ωB97M-V/C-PCM//B3LYP-D4 run on reaction of Si(NH₂)F₂-NHSiH₃ (SiN cluster model) with liquid water to break the Si-N bond, associative mechanism, in pure water, 3 extra water molecules treated explicitly (remark: this method missed its lab check; probably overstates the barrier, as another protonated group would leave first; another path, with a much lower barrier, may be taken instead; ωB97M-V's Si-N barriers are far below those from measured etch rates) finished: overall free-energy barrier ΔG‡ (25 °C, largest climb from the reactants or any earlier minimum) = 58.7 kJ/mol, log10 k (Eyring, per bond, k in s⁻¹, 25 °C, pure water) = 2.5
r2SCAN run on GaInO₄Zn (No. 10), vacancy-Si pair (Vac_Zn–Si_Ga), Ga and Zn ordered in rows, charge -1, C1 symmetry, local vibrational mode: the 4th highest of 4 (remark: its lab check passed, but had no case like this) finished: harm. freq. = 792 cm^-1, harmonic LVM frequency ω with ³⁰Si instead of ²⁸Si as the defect Si atom = 784 cm^-1, harmonic LVM frequency with one ¹⁶O located 1.67 Å from the defect Si replaced by ¹⁸O = 770 cm^-1
PBE0-D3(BJ)/SMD//B3LYP-D4 with 12 explicit outer waters run on formation of neutral [Zn(C₅H₇O₂)(OH)(H₂O)₃] and H⁺ from the [Zn(C₅H₇O₂)(H₂O)₄]⁺ cation in water, ligand, in any protonation state: acetylacetonate (remark: the same calculation in ωB97M-V/SMD missed its lab check; the method's mean absolute error on like measurements is 2.2 log units) finished: pK_a at 25 °C = 8.1
r2SCAN + dilute-defect thermodynamics run on AlAu (No. 11), 0.2 at.% Al-rich, unit cell with β = 92° (remark: this method missed its lab check on diffusion in compounds; a lower path may exist) finished: apparent activation energy of b-axis diffusion at 300 °C, Au vacancy mechanism, formation plus migration = 1.19 eV, Ea = E_f + Em for diffusion along [010] mediated by Al antisite-vacancy pairs at 300 °C, effective value = 0.88 eV, Ea = E_f + Em for diffusion along [010] mediated by Au antisite-vacancy pairs at 300 °C, effective value = 3.77 eV, Q_eff for b-axis diffusion via divacancies at 300 °C, E_f + Em = 1.78 eV, effective Arrhenius activation energy at 300 °C for interstitial diffusion of Al along [010], defect formation included = 1.64 eV
harmonic free energies on RPBE//rev-vdW-DF2 run on surface-bound NH₃ on the Ni-terminated (100) plane of delta-phase Ni₂Si (unit-cell axes b < a < c), in-plane cell area 1.05 nm² (remark: not checked against measurements; rough, and ignores reactions) finished: coverage in equilibrium with 10 Pa of NH₃ at 200 °C = 0.0 per nm², coverage in equilibrium with 10 Pa of NH₃ at 300 °C = 0.0 per nm², coverage in equilibrium with 10 Pa of NH₃ at 400 °C = 0.0 per nm²
TASK on r2SCAN+rVV10 geometries run on short-circuited HfN(111)/Hf₀.₅Zr₀.₅O₂(001)/HfN(111) capacitor with a polar Pca2_1 film and Hf-terminated electrodes, tFE = 8 cation layers, ordered cations, B1-HfN strained to the FE lattice, abrupt monodomain model, P vs. cubic fluorite (remark: the same calculation in HSE06 missed its lab check; the electrode is strained by up to 5.3%; the film became distorted at an interface) finished: n-type Schottky barrier with polarisation pointing away from the interface = 1.04 eV, electron SBH at the interface on the head side of the polarization vector = 0.65 eV, hole Schottky barrier height with polarization pointing away from the interface = 4.27 eV, EF − EV at the interface that the polarisation points towards = 4.66 eV
r2SCAN run on Os (No. 194), free-standing 0.95 nm diameter [10-10] nanowire, 24 atoms per period (remark: magnetic here, unlike the bulk, perhaps spuriously; functionals differ widely on its moments) finished: N(EF) = 0.707 states/(eV atom)
ωB97M-V//ωB97X-D3(BJ) run on gaseous SnMe2(OMe)2, name: dimethoxodimethyltin finished: O 2p contribution to the hole orbital after ionisation without geometry relaxation = 75 %, H 1s contribution to the hole orbital after ionisation without geometry relaxation = 13 %, C 2p contribution to the hole orbital after ionisation without geometry relaxation = 10 %, root-mean-square orbital radius r_rms of the electron removed by vertical ionization = 1.6 angstrom
r2SCAN with a full core hole run on amorphous In-Ga oxide (In:Ga = 1:1), O atom (neighbours Ga at 1.90 Å (which has 4 O), Ga at 1.92 Å (5 O), In at 2.07 Å (5 O)), defect-free, quenched sample 1, 1 eV broadening, energy scale calibrated to ZnO's measured peak (remark: such values missed their lab check; a learned potential made the glass) finished: O K-edge onset energy (σ = 0.25 Mb) = 531.68 eV, absorption-weighted mean photon energy ⟨E⟩ at the O K edge from 528 to 548 eV = 538.79 eV, E_peak (O K-edge XAS, peak 1 of 3) = 534.2 eV, photon energy of O K-edge absorption peak 2 of 3 = 538.4 eV, position of the 3rd of 3 oxygen K-edge X-ray absorption peaks = 544.8 eV
r2SCAN-D4//ωB97X-D3(BJ) run on the gas-phase dissociative electron attachment e⁻ + ZnEt(OSiMe3) → ZnEt⁻ + OSiMe3 (remark: not checked against measurements) finished: thermochemical onset at 0 K = 3.68 eV
optB88-vdW//r2SCAN+rVV10 run on a-Si₃N₄ slab terminated by NH₂ (4.3 nm⁻²) and NH (4.3 nm⁻²), reaction AsH3 → AsH2* + H* (with the H going to the surface's N, opening one of the surface's Si-N bonds), A = 1.16 nm² per cell (remark: r2SCAN+rVV10 missed its lab check on barriers; its edge-sharing tetrahedra may be unusually reactive; one patch of a glass that a learned potential made; the slab has a lower form) finished: ΔE‡ (from the adsorbed state) = 1.06 eV, transition-state energy referenced to the reactants at infinite separation = 0.66 eV
LAK on r2SCAN geometries run on a-Ga-Zn-O (cation ratio Ga:Zn = 2:1), O atom (bonded to 3 Ga; 2.83 Å from the defect) at an O vacancy (charge +2; the missing O was bonded to 3 Ga; nearest metals Ga at 2.2 Å, Ga at 2.2 Å, Ga at 2.8 Å, Ga at 3.3 Å and Zn at 3.4 Å) (remark: such values missed their lab check; a learned potential made the glass; includes a lasting rearrangement of the glass) finished: NQCC C_Q for ¹⁷O = 6.17 MHz
HSE06 run on zinc-blende InAs (F-43m), Al on In's site (remark: this method missed its lab check) finished: only stable charge state = 0.00 e
PBE0-D3(BJ)//ωB97X-D3(BJ) run on gas-phase CaS homolysis to Ca and S (remark: not checked against measurements) finished: bond cleavage energy at 0 K = 3.54 eV
ωB97M-V/SMD//B3LYP-D4 run on aqueous Si(SiH3)3-OH, before any attack on the bond shown by the dash finished: Si–O(leaving group) Wiberg bond index = 0.74, intrinsic atomic orbital partial charge on the central silicon atom = 0.52 e, intrinsic atomic orbital (IAO) charge of the departing oxygen = -0.90 e, HOMO level = -9.275 eV, LUMO energy level (E_LUMO, potentially a diffuse state) = 0.667 eV
harmonic transition-state theory on optB88-vdW//rev-vdW-DF2 run on the reaction SiHI* → SiI* + H* on Cu(111) (remark: the same calculation in rev-vdW-DF2 missed its lab check on barriers) finished: lg(k_fwd/s⁻¹) at 200 °C = 8.4, lg(k_fwd/s⁻¹) at 300 °C = 9.2, lg(k_fwd/s⁻¹) at 400 °C = 9.7, log10 of the backward rate constant in site⁻¹ s⁻¹ at 300 °C and unit coverages = 10.5